Calculated properties

At the HSE06 level, orthorhombic Na2LiNb3Rh3In3 (Imm2, no. 44) shows a mean distance from Na to its 8 nearest neighbours of 2.794 Å. At the N12 level, a 2D form of monoclinic tantalum palladium nickel telluride TaPdNiTe3 (P21/m, no. 11) (1 monolayer) shows a computed band gap of 0.00 eV. At the HSE06 level, Al substituting for Sn in YScPd4Sn2 (R-3m) (1 in 8) shows a density of states within about 0.4 eV of the Fermi level of 0.375 states/eV per atom. At the PBEsol level, a (11-20) slab of rhombohedral aluminum tin sulfide AlSnS2 (R-3m, no. 166) (5.2 Å thin film) shows a density of states within about 0.2 eV of the Fermi level of 0.401 states/eV per atom. According to PBEsol, a neutral vacancy on the Al sublattice (5-fold site) in triclinic La3Au8Al3 intermetallic (P-1, no. 2) (28 atoms/cell) has a density of states within about 0.4 eV of the Fermi level of 0.535 states/eV per atom. At the vdW-DF3-opt2 level, Ge at the As position in hexagonal barium gold tin arsenide Ba2Au2SnAs (P-6m2, no. 187) (1 out of 4) shows a density of states within about 0.4 eV of the Fermi level of 0.565 states/eV per atom. At the HSE12s level, a (100) slab of tetragonal calcium platinum gallium silicide CaPt2GaSi (P4/nmm, no. 129) (6.2 Å thin film) (remark: doubtful: it includes the strain energy of another functional's geometry) shows a surface energy of 1.05 J/m². According to r2SCAN, tetragonal lanthanum rhodium gold arsenide La2Rh4AuAs3 (P-4m2, no. 115) (remark: doubtful: the average over energy may be far from the value at the Fermi level itself, and can even change the other way) has a density of states within about 0.4 eV of the Fermi level of 0.554 states/eV per atom.